Task: estimate the r²SCAN result for HoYN2 (space group R-3m).
Answer: Ho–N nearest-neighbor distance 2.43 Å and Y–N nearest-neighbor distance 2.44 Å

Q: What does r²SCAN give for Ta5Nb4Mo (space group P4/mmm)?
A: The Ta–Mo nearest-neighbor distance is 2.80 Å and the Ta–Nb nearest-neighbor distance is 2.85 Å.

Q: What does r2SCAN+rVV10 give for Y2SiI2 (space group P-3m1)?
A: The Y–Si nearest-neighbor distance is 2.88 Å and the Y–I nearest-neighbor distance is 3.15 Å.

Task: estimate the r²SCAN result for the Sc-Zr-Pt-Ga compound ScZrPtGa (space group Amm2).
Answer: Pt–Ga nearest-neighbor distance 2.71 Å, Zr–Pt nearest-neighbor distance 2.77 Å and Sc–Pt nearest-neighbor distance 2.80 Å